Calculated properties

| formula | case | functional | remark | net Mo loading per cycle at T = 300 °C [atoms/nm²] | net Mo loading per cycle at T = 400 °C [atoms/nm²] |
|---|---|---|---|---|---|
| thermal ALD of Mo on Mo(321) from MoCp(CO)2(NO), then O2, then H2 | doses: 10 Pa for 2 s then 100 Pa for 10 s then 100 Pa for 10 s, with 5 s purges | a mean-field microkinetic model on rev-vdW-DF2 (worse than guessing on published processes) | this model missed its lab check; every site acts as a step edge in the model; the model has no sink for the precursor's carbon, so any that stays limits growth; saturation is unsure, as dense layers rebuild the surface; self-limited growth | 4.5 | 4.5 |